SrPt₃Ga₄ (space group P4/mmm, No. 123) was studied in hybrid DFT (HSE06), where its formation enthalpy equals -0.82 eV/atom.
When GeSe (Pnma) is measured, the formation enthalpy is -50.3 kJ/mol (298.15 K, fluorine combustion calorimetry). Within DFT (LDA), rock-salt GeSe (space group Fm-3m) is found to have a formation enthalpy of -0.22 eV/atom.
ZrRuRhGa (space group F4̄3m, No. 216) was studied in DFT (LDA), where its formation enthalpy equals -0.78 eV/atom.
BiAlTe₃ (space group P2₁/m, No. 11) was studied in PET-OMAD-S (machine-learned potential), where its formation enthalpy equals -0.28 eV/atom.
In the lab, CdSnP2 (I-42d) shows a formation enthalpy of -89.8 kJ/mol. CdSnP₂ chalcopyrite was studied in DFT (r2SCAN), where its formation enthalpy equals -0.17 eV/atom.
TiWGeSi3 (space group C2) was studied in MS0, where its formation enthalpy equals -0.20 eV/atom.
Within DFT (LDA), RbNaZrF6 (space group P312) is found to have a formation enthalpy of -3.80 eV/atom.
Within PET-OMat-S (machine-learned potential), In₂PbI₆ (space group R3, No. 146) is found to have a formation enthalpy of -0.66 eV/atom.
AuCuBr₆ (space group R3̄, No. 148) was studied in DFT (LDA), where its formation enthalpy equals -0.40 eV/atom.
Within MACE-MPA-0 (machine-learned potential), LiPt₂Au₉ (space group P3̄m1, No. 164) is found to have a formation enthalpy of -0.10 eV/atom.
Within DFT (r2SCAN), CaMg2SeS2 (space group Immm) is found to have a formation enthalpy of -1.84 eV/atom.
Within HSE06+D3(BJ), BiSbS₂Te (space group P2/m, No. 10) is found to have a formation enthalpy of -0.27 eV/atom.
BaNbSbO6 (space group Cm) was studied in DFT-PBEsol, where its formation enthalpy equals -2.33 eV/atom.
Within DFT (r2SCAN), Ru₃Zn (space group P4/mmm, No. 123) is found to have a formation enthalpy of 0.09 eV/atom.
Within DFT-PBEsol, ScBiS₂ (space group C2/c, No. 15) is found to have a formation enthalpy of -1.29 eV/atom.
HfGeSi₂O₈ (space group Immm, No. 71) was studied in DFT (LDA), where its formation enthalpy equals -2.94 eV/atom.
TiW₂C₂ (space group Immm, No. 71) was studied in SevenNet-l3i5 (machine-learned potential), where its formation enthalpy equals -0.35 eV/atom.
Within DFT (r2SCAN), NaNiCl₃ (space group R3̄, No. 148) is found to have a formation enthalpy of -1.44 eV/atom.
Within DFT (LDA), BaMg₄Ge₃ (space group P4/mmm, No. 123) is found to have a formation enthalpy of -0.45 eV/atom.
Within hybrid DFT (HSE06), Co₂LiSn (space group Fm3̄m, No. 225) (remark: doubtful: a missing or small moment may come from starting with too little spin, or none) is found to have a formation enthalpy of 0.22 eV/atom.
Within DFT (r2SCAN), Zr2Au (space group C2/m) is found to have a formation enthalpy of -0.46 eV/atom.
Within DFT-PBEsol, CsLi₂TaS₄ (space group I4̄2m, No. 121) is found to have a formation enthalpy of -1.19 eV/atom.
Within r2SCAN+D3(BJ), TaOI2 (space group C2/m) is found to have a formation enthalpy of -1.64 eV/atom.
BaSr₂Sb₂ (space group P3̄m1, No. 164) was studied in MS2 (remark: doubtful: it includes the strain energy of another functional's geometry), where its formation enthalpy equals -1.06 eV/atom.